When a neutral Mo-on-Ta antisite defect (site 1 of 2) in Ta$_{2}$WMoS$_{8}$ (P3m1, trigonal) (48-atom supercell, elemental reference states) is calculated with rev-vdW-DF2 (remark: doubtful: it includes the strain energy of another functional's geometry), the E$_{f}$ is 0.53 eV.

We ran vdW-DF2 on a neutral Fe-site vacancy (site 3 of 6) in VFe$_{14}$Ir (Cmmm, orthorhombic) (32-atom supercell, elemental reference states) (remark: doubtful: it includes the strain energy of another functional's geometry) and found that its E$_{f}$ is 1.08 eV.

When a neutral Pt-on-Au antisite defect (next to 8 Au and 4 Pt) in PtAu$_{3}$ (Pmmm, orthorhombic) (32-atom supercell, Pt-rich conditions) is calculated with PBEsol, the E$_{f}$ is 0.15 eV.

When a neutral H interstitial defect in FeSeS (P2$_{1}$3, cubic) (24-atom supercell, elemental reference states) is calculated with rMS-RPBEl (remark: doubtful: it includes the strain energy of another functional's geometry), the E$_{f}$ is 1.85 eV.

When a neutral Sn-on-Te antisite defect (next to 2 Re and 1 Sn) in Re$_{3}$SnS$_{4}$Te$_{4}$ (R3m, rhombohedral) (24-atom supercell, elemental reference states) is calculated with PET-OMat-S (machine-learned potential), the E$_{f}$ is 0.76 eV.

When a neutral Ag-site vacancy in RbKAgP (P2$_{1}$/m, monoclinic) (32-atom supercell, elemental reference states) is calculated with LDA (remark: doubtful: it includes the strain energy of another functional's geometry), the E$_{f}$ is 1.52 eV.

When a neutral Cu vacancy in LaCuZnGa2 (I-4m2) (25-atom cell, from the pure elements) is calculated with PET-OMat-S (machine-learned potential), the E$_{f}$ is 0.89 eV.

When a neutral Y-site vacancy (next to 5 Al, 6 Y and 4 Zn) in Y$_{3}$Zn$_{2}$Al$_{3}$ (Cmcm, orthorhombic) (48-atom supercell, elemental reference states) is calculated with HSE06 (remark: doubtful: it includes the strain energy of another functional's geometry), the E$_{f}$ is 2.69 eV.

When a neutral Hf-site vacancy in LaHfNO$_{2}$ (I2$_{1}$2$_{1}$2$_{1}$, orthorhombic) (30-atom supercell, elemental reference states) is calculated with PBEsol (remark: doubtful: the cell isn't fully relaxed), the E$_{f}$ is 12.62 eV.

We ran r2SCAN+D3(BJ)-ATM on a neutral N-on-C antisite defect (site 2 of 2) in Hf$_{5}$C$_{4}$N (C2/m, monoclinic) (30-atom supercell, elemental reference states) (remark: doubtful: it includes the strain energy of another functional's geometry) and found that its E$_{f}$ is -1.79 eV.

We ran MACE-MPA-0 (machine-learned potential) on a neutral O-site vacancy (site 7 of 8) in HfTi$_{2}$GeO$_{8}$ (Pm, monoclinic) (24-atom supercell, elemental reference states) (remark: doubtful) and found that its E$_{f}$ is 5.36 eV.

When a neutral Hg-on-Tl antisite in Tl2Hg3Se4 (C2/c) (36-atom cell, from the pure elements) is calculated with PBEsol, the E$_{f}$ is 1.13 eV.

When the neutral C self-interstitial in Sn$_{2}$Ge$_{3}$C (Cm, monoclinic) (30-atom supercell, elemental reference states) is calculated with r2SCAN, the E$_{f}$ is 1.26 eV.

When a neutral Pt-site vacancy (site 1 of 3) in Pt$_{5}$Sn (Cmmm, orthorhombic) (36-atom supercell, Sn-rich conditions) is calculated with r2SCAN+SOC (remark: doubtful: it includes the strain energy of another functional's geometry), the E$_{f}$ is -0.21 eV.

We ran r2SCAN on a neutral Fe vacancy in LaFe2Ga9 (P6/mmm) (24-atom cell, from the pure elements) and found that its E$_{f}$ is 0.51 eV.

We ran SevenNet-l3i5 (machine-learned potential) on a neutral O-site vacancy (site 2 of 3) in Sr$_{2}$Zn$_{3}$O$_{5}$ (Immm, orthorhombic) (50-atom supercell, elemental reference states) and found that its E$_{f}$ is 3.40 eV.

We ran PBEsol on a neutral C-site vacancy (site 1 of 5) in ZrWTi$_{3}$C$_{5}$ (R3m, rhombohedral) (40-atom supercell, elemental reference states) and found that its E$_{f}$ is 0.77 eV.

We ran r2SCAN on a neutral Pt-site vacancy (next to 10 Cu and 2 Ni) in Pt$_{4}$Ni$_{3}$Cu$_{9}$ (Amm2, orthorhombic) (32-atom supercell, elemental reference states) and found that its E$_{f}$ is 2.05 eV.

We ran HSE06 on a neutral Sc vacancy (14-fold site) in Sc3Rh7P4 (C2/m) (28-atom cell, from the pure elements) (remark: doubtful: it includes the strain energy of another functional's geometry) and found that its E$_{f}$ is 4.14 eV.

We ran rVV10 on a neutral S-site vacancy (site 2 of 3) in platinum sesquisulfide (Pt$_{2}$S$_{3}$) (R$\bar{3}$m, rhombohedral) (30-atom supercell, S-rich conditions) and found that its E$_{f}$ is 1.97 eV.

When a neutral Ge-site vacancy in K$_{2}$BeGeTe$_{4}$ (I$\bar{4}$, tetragonal) (32-atom supercell, elemental reference states) is calculated with HSE06, the E$_{f}$ is 1.91 eV.

When a neutral Pb-site vacancy (site 1 of 2) in Mg$_{2}$Pb$_{2}$SnS$_{5}$ (R3m, rhombohedral) (30-atom supercell, elemental reference states) is calculated with r2SCAN, the E$_{f}$ is 0.83 eV.

When a neutral Cu interstitial in Na2MnSnSe4 (P-4) (32-atom cell, from the pure elements) is calculated with PET-OMat-S (machine-learned potential), the E$_{f}$ is 0.86 eV.

When a neutral Ta-on-Ga antisite in TaPt6Ga (P4/mmm) (32-atom cell, from the pure elements) is calculated with r2SCAN, the E$_{f}$ is 0.09 eV.

We ran MACE-MPA-0 (machine-learned potential) on a neutral C interstitial defect in Mg$_{4}$Au$_{3}$Bi (R$\bar{3}$m, rhombohedral) (32-atom supercell, elemental reference states) and found that its E$_{f}$ is 2.90 eV.

When a neutral O-site vacancy (site 1 of 3) in K$_{2}$S$_{2}$O$_{5}$ (P2$_{1}$/m, monoclinic) (36-atom supercell, elemental reference states) is calculated with r2SCAN, the E$_{f}$ is 2.84 eV.

We ran PBEsol on a neutral Ge-site vacancy in La$_{8}$Ge$_{3}$Se$_{5}$ (R$\bar{3}$m, rhombohedral) (32-atom supercell, elemental reference states) and found that its E$_{f}$ is 2.43 eV.

We ran MS-B86bl on a neutral He interstitial defect in CaBi$_{2}$O$_{6}$ (P$\bar{3}$1m, trigonal) (27-atom supercell, elemental reference states) (remark: doubtful: it includes the strain energy of another functional's geometry) and found that its E$_{f}$ is 0.94 eV.

We ran TM on a neutral Te vacancy (next to 6 Pb) in Pb3SnSe2Te2 (P4mm) (32-atom cell, from the pure elements) (remark: doubtful: it includes the strain energy of another functional's geometry) and found that its E$_{f}$ is 1.92 eV.

When a neutral H interstitial defect in Hf$_{6}$O (P$\bar{3}$1m, trigonal) (28-atom supercell, Hf-rich conditions) is calculated with MACE-MPA-0 (machine-learned potential), the E$_{f}$ is -0.44 eV.

When a neutral Sr-site vacancy in Sr$_{2}$MnTe$_{2}$F$_{2}$ (P$\bar{4}$m2, tetragonal) (28-atom supercell, elemental reference states) is calculated with PBEsol, the E$_{f}$ is 5.26 eV.

When a neutral C-site vacancy (site 6 of 7) in Si$_{5}$C$_{7}$ (Pm, monoclinic) (24-atom supercell, Si-rich conditions) is calculated with PBEsol, the E$_{f}$ is 2.01 eV.